First-principles data

crystal  space group  functional  remark  result
HfNi5  Cmmm  HSE06 hybrid DFT  -  calculated band-gap energy 0.00 eV
Rh4Zn3P  I4/mmm  PET-MAD-S 1.6 (machine-learned potential)  without LO-TO splitting  highest Γ-point phonon frequency 284 cm^-1